{"compound": "germanium", "system": "nearest-neighbor N_Ge–Ga_Ge pair, at the measured lattice, charge -1, spin 1/2, about C3v symmetry, nucleus: Ge with 4 Ge at 2.45 to 2.46 Å, 8.27 Å from the atom with the most spin, mean of 6 alike", "method": "r2SCAN on HSE06 geometries", "remark": "the cell is far too small for this state; sensitive to the k-mesh; the isotropic part lacks core polarization", "isotropic ⁷³Ge hyperfine constant [MHz]": -13.2, "⁷³Ge anisotropic hf coupling A_aniso (A∥ = A_iso + 2A_aniso) [MHz]": -0.30}